| formula | system | functional | remark | result |
|---|---|---|---|---|
| the reaction CHCCHC* → 2 CHC* on Ru(0001) precovered with 3.9 O per nm² | 1.02 nm² cell | RPBE//rev-vdW-DF2 | the layer rearranges into a higher form than its reference, and a lower one may exist | forward barrier Ea,fwd, referenced to the adsorbed reactant 1.59 eV; reverse activation energy relative to the separately adsorbed products 1.07 eV; change in transition-state energy from the clean surface, with both energies relative to the gas 1.13 eV |
| PF(ads) → F(ads) + P(ads) on δ-Ni2Si(100) (Ni-terminated, cell axes b < a < c) | - | optB88-vdW//rev-vdW-DF2 | the same calculation in rev-vdW-DF2 missed its lab check | forward barrier Ea,fwd, referenced to the adsorbed reactant 0.62 eV |
| the reaction CH3NH2* → CH3* + NH2* on Mo(111) | - | optB88-vdW//rev-vdW-DF2 | the same calculation in rev-vdW-DF2 missed its lab check | forward barrier Ea,fwd, referenced to the adsorbed reactant 1.55 eV; transition-state level on the energy profile, with the gas-phase reactant as zero 0.27 eV |
| dissociation of adsorbed Si2Cl6 into adsorbed SiCl2SiCl3 and Cl on the Co-covered, Si-terminated CoSi2(111) surface (2.7 Co nm⁻²) | surface cell area 1.12 nm² | optB88-vdW//rev-vdW-DF2 | the same calculation in rev-vdW-DF2 missed its lab check on clean surfaces' barriers; DFT didn't follow the whole path; the saddle is mainly another motion than the bond's breaking | forward barrier Ea,fwd, referenced to the adsorbed reactant 0.05 eV; transition-state level on the energy profile, with the gas-phase reactant as zero -1.09 eV |
| the reaction SiF3N(CH3)2* → SiF2N(CH3)2* + F* on Si-terminated MnP-type RhSi(011) (axes b < a < c) | - | r²SCAN+rVV10//rev-vdW-DF2 | the same calculation in rev-vdW-DF2 missed its lab check; the saddle is mainly another motion than the bond's breaking | forward barrier Ea,fwd, referenced to the adsorbed reactant 0.25 eV; transition-state level on the energy profile, with the gas-phase reactant as zero -0.84 eV |
| decomposition of adsorbed Al(C2H5)2Cl to adsorbed Al(C2H5)Cl and adsorbed C2H5 on Al/Sc-terminated Al3Sc(111) | - | optB88-vdW//rev-vdW-DF2 | the same calculation in rev-vdW-DF2 missed its lab check | forward barrier Ea,fwd, referenced to the adsorbed reactant 0.56 eV; transition-state level on the energy profile, with the gas-phase reactant as zero -1.20 eV |
| the reaction cyclo[CH2CHCHCHCHCH]* → C6H6* + H* on Si-terminated tetragonal WSi2(112) | - | RPBE//rev-vdW-DF2 | - | forward barrier Ea,fwd, referenced to the adsorbed reactant 0.66 eV |
| the reaction CCHCCHCHCHCO* → CHCHCHCCHC* + CO* on Rh(111) | - | RPBE//rev-vdW-DF2 | - | forward barrier Ea,fwd, referenced to the adsorbed reactant 0.54 eV |
| decomposition of adsorbed Ti(NH3)Cl2 to adsorbed TiCl2 and adsorbed NH3 on N/Ti-terminated TiN(100) | - | rev-vdW-DF2 | this method missed its lab check | forward barrier Ea,fwd, referenced to the adsorbed reactant 0.30 eV |
| SiHCl2(ads) → SiCl2(ads) + H(ads) on Si-terminated tetragonal MoSi2(112) | - | optB88-vdW//rev-vdW-DF2 | the same calculation in rev-vdW-DF2 missed its lab check | forward barrier Ea,fwd, referenced to the adsorbed reactant 0.67 eV |
| the reaction OSiO* → SiO* + O* on Ir(211) | - | rev-vdW-DF2 | this method missed its lab check | forward barrier Ea,fwd, referenced to the adsorbed reactant 1.33 eV |
| the reaction Ta((CH3)3CN)(N(CH3)2)3* → Ta((CH3)3CN)(N(CH3)2)2* + N(CH3)2* on Al-terminated Al3Ta(110) | - | optB88-vdW//rev-vdW-DF2 | the same calculation in rev-vdW-DF2 missed its lab check | forward barrier Ea,fwd, referenced to the adsorbed reactant 0.63 eV; transition-state level on the energy profile, with the gas-phase reactant as zero -2.07 eV |
| *CH3OH → *CH3O + *H on C54-TiSi2(111) (Si-terminated) | - | RPBE//rev-vdW-DF2 | - | forward barrier Ea,fwd, referenced to the adsorbed reactant 0.45 eV; transition-state level on the energy profile, with the gas-phase reactant as zero 0.54 eV |
| formation of Al(CH3)* and N(CH3)2* from Al(N(CH3)2)(CH3)* on the Al3Ti(110) surface terminated by aluminum | - | RPBE//rev-vdW-DF2 | - | forward barrier Ea,fwd, referenced to the adsorbed reactant 0.71 eV |
| the reaction Cu(hfac)(vtms)* → Cu(vtms)* + hfac* on Al-terminated θ-CuAl2(001) | hfac: hexafluoroacetylacetonate, vtms: vinyltrimethylsilane, SiC5H12 | RPBE//rev-vdW-DF2 | the barrier may be too low, as DFT didn't follow the whole path; it probably has a faster way to split | forward barrier Ea,fwd, referenced to the adsorbed reactant 0.09 eV; transition-state level on the energy profile, with the gas-phase reactant as zero -1.15 eV |